- GaN (wurtzite), Sc content 33.3% of all cation sites, Sc in alternate (0001) layers only, Ga32Sc16N48 supercell, zero stress: GGA-PBEsol (remark: the same calculation in r2SCAN+rVV10 missed its lab check) high-frequency dielectric constant perpendicular to the c axis 6.38, electronic contribution-only relative permittivity ε_∞,33, 3 ∥ c 6.37
- an isolated pair of neutral Ca and Cr atoms, lowest electronic state found, positive if the Cr end is positive: scalar-relativistic r2SCAN dipole moment at a separation of 0.2 Å -2.50 D, dipole moment at a separation of 0.25 Å -2.85 D, dipole moment at a separation of 0.3 Å -3.25 D, dipole moment at a separation of 0.35 Å -2.84 D, dipole moment at a separation of 0.4 Å -2.70 D, dipole moment at a separation of 0.45 Å -2.69 D
- neutral Zn atom interacting with a neutral La atom in vacuum, lowest state identified, spin-unrestricted SCF: scalar-relativistic r2SCAN N_α − N_β at R = 1.3 Å 1, N_α − N_β at R = 1.4 Å 1, N_α − N_β at R = 1.5 Å 1, N_α − N_β at R = 1.6 Å 1, N_α − N_β at R = 1.8 Å 1, N_α − N_β at R = 2 Å 3
- neutral Y atom interacting with a neutral Lu atom in vacuum, lowest-lying state found, central collision (b = 0), energy in the centre-of-mass frame: scalar-relativistic MP2 (remark: not checked against measurements; less sure, as one determinant describes the pair poorly) distance of closest approach at 3000 eV 0.511 angstrom
- clean (10-10) surface of AlN, C atom (in C5H7O2; bonded to O and 2 C, and to N of the surface) of reacted acetylacetone (enol) (split into C5H7O2 (on Al and N) and H (on N)), coverage 1.08 × 10¹⁴ cm⁻²: r2SCAN ΔSCF on r2SCAN+rVV10 geometries (remark: not checked against measurements; other products may be lower) C 1s core-electron binding energy shift (ΔCEBE) relative to C attached to O and 2 C in gas-phase 2,4-pentanedione, with bond lengths to heavy atoms of 1.25, 1.43 and 1.50 Å -1.31 eV, initial-state part of the C 1s shift (relative to C bonded to O and 2 C in gaseous Hacac, 1.25, 1.43 and 1.50 Å from its heavy neighbours) 0.15 eV, final-state (screening) part of the C 1s shift (relative to C bonded to O and 2 C in gaseous Hacac, 1.25, 1.43 and 1.50 Å from its heavy neighbours) -1.46 eV
- gas-phase dissociative electron attachment e⁻ + Mo(NtBu)H2 → MoH2 + NtBu⁻: B2GP-PLYP-D3(BJ)//ωB97X-D3(BJ) (remark: not checked against measurements) thermochemical reaction threshold ΔE(0 K) 4.55 eV
- breakdown of Mo(CH2CHCHCH2)3 already adsorbed on molybdenum (110) into Mo(CH2CHCHCH2)2* and CH2CHCHCH2*: harmonic transition-state theory on rev-vdW-DF2 (remark: this method missed its lab check on barriers; the barrier may be far too high, as the path may not begin at the reactant's lowest pose; no saddle, as the path falls straight to the products) log10 of the forward rate constant in s⁻¹ at 200 °C 2.4, log10 of the forward rate constant in s⁻¹ at 300 °C 4.0, log10 of the forward rate constant in s⁻¹ at 400 °C 5.2, log10 of the reverse rate coefficient in s⁻¹ per surface site at 300 °C, for unit coverages of the reacting species -3.9, log10 of the reactive uptake coefficient per gas-surface collision at T = 300 °C 0.0
- an adatom of Ti on free-standing monolayer 2H-MoSe2: HSE (remark: not checked against measurements) binding energy of the free neutral atom to the sheet (positive if bound) 2.17 eV
- (10-10)-oriented GaN with an otherwise clean surface and +3.0% in-plane biaxial strain, reaction NH3(g) + CH3* → NH2* + CH4(g) (exchange with a surface group; the molecule's H atom bonds to the surface group's C atom, and the rest of the molecule stays on the surface) at a surface Ga atom, neighbouring N site occupied by H, cell area 1.40 nm²: transition-state theory on RPBE//r2SCAN+rVV10 (remark: not checked against measurements) base-10 logarithm of the per-site rate (s⁻¹, per free site) of barrier crossing from the gas at 1 Torr and 700 °C -1.0, base-10 logarithm of the per-site rate (s⁻¹, per free site) of barrier crossing from the gas at 1 Torr and 900 °C -0.4, base-10 logarithm of the per-site rate (s⁻¹, per free site) of barrier crossing from the gas at 1 Torr and 1100 °C 0.1, log10(k/s⁻¹) from the adsorbed state at 700 °C 6.0, log10(k/s⁻¹) from the adsorbed state at 900 °C 7.3, log10(k/s⁻¹) from the adsorbed state at 1100 °C 8.2
- hydroxylated α-Al2O3(0001) with a bridging OH density of 15.3 nm⁻², band of the skeletal bend at Al bonded to six O (mixed with the antisymmetric Al-O stretch of O bonded to two Al and Hf; skeletal bend at Hf bonded to six O; one mode per cell) at the reacting site after the step O-H* + Hf(OMe)4 → O-Hf(OMe)3* + MeOH, supercell cross-section 1.4 nm²: r2SCAN+rVV10 (remark: such values missed their lab check in r2SCAN+rVV10; the product may have lower forms; less sure, as it couples to atoms that were held) harmonic frequency ω 636 cm^-1, harmonic vibrational frequency upon H-to-D isotopic substitution 626 cm^-1
- gaseous SOCl2, name: thionyl chloride: ωB97M-V without VV10//ωB97X-D3(BJ) electric dipole moment 1.52 D
- (100)-oriented Si0.5Ge0.5 with every surface dimer passivated as Si–OH and Ge–H, on alternate sides of the dimer row, etch step (*Ge)(*GeH)(*Si)Si(OH) + H2O(g) → (*Ge)(*GeH)Si(OH)2 + *SiH (H2O breaking the Si-Si back bond), reacting Si initially bonded to O (1.66 Å), Si (2.36 Å), Ge (2.40 Å) and Ge (2.47 Å), breaking the 2.36 Å bond, cell area 1.22 nm²: RPBE//r2SCAN+rVV10 (remark: r2SCAN+rVV10 missed its lab check on barriers; one random arrangement of the alloy) activation energy from the adsorbed state 1.77 eV, transition-state energy minus the sum of the isolated reactant energies 1.51 eV, reverse barrier 1.56 eV
- non-crystalline In–Ga–Zn oxide with [In]:[Ga]:[Zn] = 1:1:2, Zn atom (bonded to 4 O; 3.71 Å from the defect) at an O vacancy holding one H (charge +1; as H on metal; the missing O was bonded to 1 Ga and 2 Zn; nearest metals Zn at 1.7 Å, Zn at 1.8 Å, Ga at 2.6 Å, Zn at 3.1 Å and Ga at 3.2 Å): HSE06 on r2SCAN geometries (remark: such values missed their lab check; a learned potential made the glass) electric quadrupole interaction constant C_Q(⁶⁷Zn) 29.2 MHz
- polar orthorhombic (Pca21) HfO2 with Ca on 3.12% of the cation sites and compensating vacancies on 1.56% of the O sites, (001) epitaxial film, biaxial strain of -2%, alloy modelled by one Hf31CaO63 SQS, spatially uniform switching by oxygen transit through the metal planes, via Pbcm: r2SCAN+rVV10 (remark: not checked against measurements) polarization reversal barrier 147.4 meV per formula unit, total energy change on polarization reversal with the dopant configuration frozen -0.1 meV per formula unit, spontaneous polarisation along c, taken as half the switched charge 65.5 μC cm⁻²
- bare Au(111), ordered monolayer of the thiol C4H10S (R-SH → RS* + ½ H2, R = butyl), 5.49 molecules per nm², 2 per cell: r2SCAN+rVV10 on rev-vdW-DF2 geometries (remark: not checked against measurements; without the metal adatoms that real thiolates bind; without the herringbone reconstruction) monolayer formation energy per molecule from the uncoated substrate and the vapor (negative values favorable) -0.73 eV
- Ca2Zn3Sn6 (Cmcm, #63), r2SCAN-relaxed structure, c < a < b: PBEsol + Boltzmann transport with a constant mean free path (remark: not checked against measurements) transverse orbital magnetoresistance Δρ/ρ at Bλ = 100 T nm (averaged over three axes) 9.6 %, transverse orbital magnetoresistance Δρ/ρ at Bλ = 1000 T nm (averaged over three axes) 180 %, three-axis-averaged longitudinal orbital magnetoresistance at Bλ = 100 T·nm 4.6 %, three-axis-averaged longitudinal orbital magnetoresistance at Bλ = 1000 T·nm 55 %
- monoclinic (P21/c) ZrO2 with In on 12.5% of the cation sites and compensating vacancies on 3.12% of the O sites, stress-free, one quasi-random Zr28In4O62 cell: HSE (remark: not checked against measurements) tr(ε_∞)/3 4.39
- hydroxylated monoclinic ZrO2 (-111) facet with 4.5 μ-OH groups per nm², surface Zr atom (bonded to 8 O; 1.9 Å below the adsorbate-free surface's top heavy atom) beside reacted SiH2Cl2 (split into SiH2 (on O) and 2 × Cl (on Zr)), coverage 0.75 × 10¹⁴ cm⁻²: HSE06 ΔSCF on r2SCAN+rVV10 geometries (remark: its lab check passed, but had no case like this; other products may be lower; less sure for a transition metal in a compound) Zr 3d5/2 binding energy shift relative to the substrate peak 0.08 eV
- amorphous In-Ga oxide (In:Ga = 1:5), O atom (bonded to 3 Ga; 2.51 Å from the defect) at an O vacancy (charge +2; the missing O was bonded to 3 Ga; nearest metals Ga at 2.1 Å, Ga at 2.6 Å, Ga at 2.7 Å, Ga at 3.1 Å and Ga at 3.4 Å): r²SCAN (remark: such values missed their lab check; a learned potential made the glass; includes a lasting rearrangement of the glass) oxygen-17 quadrupolar coupling C_Q 6.86 MHz, asymmetry parameter of the nuclear quadrupole interaction 0.03
- gas-phase reaction InMe2(dmp) + HF → InMeF(dmp) + CH4, dmp: 3-dimethylaminopropyl: ωB97M(2)//PBE0-D3(BJ) (remark: not checked against measurements) reaction enthalpy at 298 K -129.2 kJ/mol
- atomic Cl adsorbed on Ge(100)-(2×1), with one Cl on each dimer atom, coverage of 0.78 × 10¹⁴ cm⁻²: rev-vdW-DF2//r2SCAN+rVV10 (remark: not checked against measurements; a self-trapped state could be lower; the gap nearly closes, so it's sensitive to the cell and method; a bond of the surface opens) E_ads (negative for stable adsorption) -1.80 eV, adsorption energy E_ads, with ½ E(Cl2) as the adsorbate reference -0.39 eV
- perovskite SrTiO3 with 2 La for Sr and 1 Sr vacancy in 8 formula units, lowest arrangement found, stress-free, space group P-4m2, pseudocubic axes a ≤ b ≤ c: GGA-PBEsol (remark: the same calculation in r2SCAN+rVV10 missed its lab check; omits the quantum motion that keeps real SrTiO3 non-polar) soft-mode frequency along the a axis 32 cm^-1, soft-mode frequency ω_s in the b direction 32 cm^-1, frequency of the c-polarised soft phonon 39 cm^-1, Δε_soft/ε_ion along a 0.47, fraction of the b-axis ionic permittivity due to the soft mode 0.47, Δε_soft/ε_ion along c 0.70
- non-crystalline In–Ga–Zn oxide with [In]:[Ga]:[Zn] = 5:1:6, In atom (bonded to 5 O; 3.00 Å from the defect) at an O vacancy (charge +2; the missing O was bonded to 3 In; nearest metals In at 2.3 Å, In at 2.5 Å, In at 3.0 Å, In at 3.2 Å and In at 3.3 Å): HSE06 on r2SCAN geometries (remark: such values missed their lab check, which had only other elements; a learned potential made the glass; includes a lasting rearrangement of the glass) C_Q (e²qQ/h) of ¹¹⁵In 208 MHz
- aluminum-doped HfO2, monoclinic P21/c polymorph, 12.5% cation-site substitution, 3.12% of O sites vacant as compensation, ε_xx = ε_yy = +2% referred to the polar phase's (111) plane, this phase's own lowest-energy orientation, one SQS realization, Hf28Al4O62: r2SCAN+rVV10 (remark: the monoclinic phase is strongly distorted) mean q_B(Al) 2.58 e, mean q_B(Hf) 2.73 e, mean q_B(O) -1.40 e